Calculated properties

compound; symmetry; method; result
Hf2TiNi2Pd2As4; Pm; r2SCAN; density of states at the Fermi level with spin-orbit coupling 0.13 per eV per atom
TaNi2Pt6; #12; r2SCAN; "density of states at the Fermi level with spin-orbit coupling 0.84 per eV per atom; binding energy per atom relative to free atoms (SOC included) 5.64 eV/atom"
Au3InSn; #59; r2SCAN; density of states at the Fermi level with spin-orbit coupling 0.38 per eV per atom
Hf2Ir3In2; #166; r2SCAN; density of states at the Fermi level with spin-orbit coupling 0.26 per eV per atom
AmTa4O11; #182; r2SCAN; density of states at the Fermi level with spin-orbit coupling 0.40 per eV per atom
Pt2TiGa; #194; r2SCAN; density of states at the Fermi level with spin-orbit coupling 0.47 per eV per atom
Sc4Pd3Pt; R-3m; r2SCAN; density of states at the Fermi level with spin-orbit coupling 0.61 per eV per atom
HfNbMoZn; #99; r2SCAN; density of states at the Fermi level with spin-orbit coupling 0.74 per eV per atom
Au4InSnSb2; I4/mmm; r2SCAN; density of states at the Fermi level with spin-orbit coupling 0.39 per eV per atom
alpha-Th2Fe7; #194; r2SCAN; density of states at the Fermi level with spin-orbit coupling 0.76 per eV per atom
EuAl2AmO6; #44; r2SCAN; density of states at the Fermi level with spin-orbit coupling 0.65 per eV per atom
Yb2Ti2O5Se2; C2/m; r2SCAN; density of states at the Fermi level with spin-orbit coupling 0.86 per eV per atom